Simulation summary

formula & symmetry & case & method & remark & result \\
\hline
reaction Rh(CH$_{2}$CHCH$_{2}$)(CO)$_{2}$(g) + 21/4 O$_{2}$(g) → Rh(s) + 5 CO$_{2}$(g) + 5/2 H$_{2}$O(g) & - & - & optB88-vdW//rev-vdW-DF2 & this method missed its lab check, putting depositions too far uphill & electronic reaction energy ΔE$_{r}$ -23.12 eV; free energy change of the reaction at 200 °C, 1 bar of each gas -23.35 eV; free energy change of the reaction at 300 °C, 1 bar of each gas -23.44 eV; free energy change of the reaction at 400 °C, 1 bar of each gas -23.52 eV \\
interstitial H near the interface of Al2O3 on As-terminated GaAs(001) & - & 2.4 Å into the GaAs from interface 2, the lower As-terminated (001) face of GaAs against Al2O3, bonded to 1 As at charge +1, bonded to 1 Ga at charge -1 & HSE06 hybrid DFT & one site in one model; this method missed its lab check & isotropic 69Ga hyperfine splitting constant of the atom bearing the most spin density, in the 0 charge state 1749.6 MHz \\
the gas-phase oxidative addition Ir(Me-amd)(CO)2 + N2H4 → Ir(Me-amd)(NH2)2(CO)2 & - & Me-amd: N,N'-dimethylacetamidinate & PBE0-D3(BJ)//ωB97X-D3(BJ) & the same calculation in ωB97M-V missed its lab check on activation energies; spin-contaminated & activation enthalpy at 298 K relative to the separated reactants on the singlet surface 190.1 kJ/mol \\
zinc-blende GaAs & F-43m & interstitial Co, charge +1, spin 1, about Td symmetry, nucleus: As with 4 Ga at 2.47 to 2.49 Å and 1 Co at 2.83 Å, 2.83 Å from the atom with the most spin, mean of 6 alike & PBEsol on HSE06 geometries & the isotropic part lacks core polarization; in a test radical the isotropic part was over 25% off the all-electron value & A$_{iso}$(⁷⁵As) 39.9 MHz; ⁷⁵As anisotropic HFCC (A∥ − A$_{iso}$)/2 5.25 MHz \\
In-Zn-O in the amorphous phase (In:Zn at. ratio 1:3) & - & In atom (bonded to 6 O; 3.00 Å from the defect) at interstitial H (charge +1; as a hydroxyl; nearest metals Zn at 2.3 Å, Zn at 2.5 Å, In at 2.8 Å, In at 2.8 Å and In at 3.0 Å) & LAK on r2SCAN geometries & such values missed their lab check, which had only other elements; a learned potential made the glass; includes a lasting rearrangement of the glass & ¹¹⁵In quadrupolar coupling constant C_Q 270 MHz \\
a 4-atom Fe cluster on β-Si3N4(10-10) with 4.5 NH2 and 4.5 NH per nm² & - & lowest form found, unreacted with the surface & DFT (PBEsol) & the same calculation in r2SCAN+rVV10 missed its lab check; may include a change of the surface itself; an atom lies within the surface; rests on an intact structure that is metastable against reacting with the surface & binding energy per atom relative to isolated adatoms (positive = bound) 2.05 eV; reaction energy for cluster(N) → cluster(N−1) + isolated adatom, all adsorbed 2.78 eV \\
($\bar{1}$11)-oriented β-ZrF$_{4}$ surface & - & ligand transfer F* + SnCl4 → Cl* + SnFCl3, which hands Cl to a top Zr atom (originally bonded to 6 F), A = 1.80 nm² per surface cell & transition-state theory on r2SCAN+rVV10 & this method missed its lab check on barriers; a lower path may exist; the products lie above the transition state; the saddle may be that of another motion & common logarithm of the reaction frequency per free site in s⁻¹ at 150 °C, gas supplied at 1 Torr -1.2; common logarithm of the reaction frequency per free site in s⁻¹ at 250 °C, gas supplied at 1 Torr -0.9; common logarithm of the reaction frequency per free site in s⁻¹ at 350 °C, gas supplied at 1 Torr -0.7; log10 of the rate coefficient in s⁻¹ for crossing the activation barrier from the adsorbed state, 150 °C 4.3; log10 of the rate coefficient in s⁻¹ for crossing the activation barrier from the adsorbed state, 250 °C 5.7; log10 of the rate coefficient in s⁻¹ for crossing the activation barrier from the adsorbed state, 350 °C 6.6 \\
Hf$_{0.5}$Zr$_{0.5}$O$_{2}$ (orthorhombic, (100) orientation) on SiO$_{2}$ (amorphous) & - & O atom (bonded to 2 Zr at 2.01 to 2.25 Å and 1 Hf at 2.08 Å; 2.4 Å from the defect's centre; 3.1 Å into the orthorhombic Hf0.5Zr0.5O2 from the interface) at an O vacancy (charge +2; 4.5 Å into the orthorhombic Hf0.5Zr0.5O2 from the interface) in a stack & HSE06 ΔSCF & atoms' shifts narrowly missed their lab check; one small model of the interface; the alloy is an ordered stand-in; includes a wider rearrangement of the stack & O 1s core-level shift relative to the same atom in the defect-free structure 0.80 eV \\